Task: estimate the r2SCAN+rVV10 result for monoclinic BiBO3 (P21, monoclinic).
Answer: density 6.86 g/cc, energy relative to competing phases 94 meV per atom and cohesive energy per atom 5.43 eV per atom

Q: What does r²SCAN give for Ag3Ga (P63/mmc)?
A: The density is 9.66 g/cc, the energy relative to competing phases is 27 meV per atom, the cohesive energy per atom is 2.85 eV per atom and the DOS at the Fermi level is 0.31 per eV per atom.

Task: estimate the r2SCAN+rVV10 result for rhombohedral NaBiHf2O6 (R3, rhombohedral).
Answer: density 8.59 g/cc, energy relative to competing phases 25 meV per atom and cohesive energy per atom 6.33 eV per atom

Task: estimate the r2SCAN+rVV10 result for orthorhombic CsZr2Se6 (Immm, orthorhombic).
Answer: density 5.49 g/cc, energy relative to competing phases -6 meV per atom, cohesive energy per atom 4.60 eV per atom and DOS at the Fermi level 0.08 per eV per atom

Task: estimate the r²SCAN result for orthorhombic MgMnVTe3 (Pmmn, orthorhombic).
Answer: density 5.76 g/cc, energy relative to competing phases 42 meV per atom and cohesive energy per atom 3.46 eV per atom

Task: estimate the r2SCAN+rVV10 result for K2HfBr6 (I4/m).
Answer: density 4.29 g/cc, energy relative to competing phases 6 meV per atom and cohesive energy per atom 3.76 eV per atom

Q: What does r²SCAN give for orthorhombic CaBeC2 (Amm2, orthorhombic)?
A: The density is 2.59 g/cc, the cohesive energy per atom is 5.27 eV per atom and the DOS at the Fermi level is 0.31 per eV per atom.

Q: What does r²SCAN give for tetragonal Er2CuO4 (I4/mmm, tetragonal)?
A: The density is 9.21 g/cc and the energy relative to competing phases is 41 meV per atom.

Q: What does r2SCAN+rVV10 give for monoclinic HgPt2I6 (P21/c, monoclinic)?
A: The density is 6.75 g/cc and the cohesive energy per atom is 2.59 eV per atom.

Q: What does r²SCAN give for monoclinic Ag2Fe2SeS3 (P21, monoclinic)?
A: The density is 4.83 g/cc, the energy relative to competing phases is 2 meV per atom and the cohesive energy per atom is 3.72 eV per atom.

Task: estimate the r²SCAN result for PbHfO3 (Pnma).
Answer: density 9.62 g/cc, energy relative to competing phases 112 meV per atom and cohesive energy per atom 6.21 eV per atom

Task: estimate the r²SCAN result for rhombohedral Cs3Mo2Br9 (R3m, rhombohedral).
Answer: density 4.40 g/cc and cohesive energy per atom 3.19 eV per atom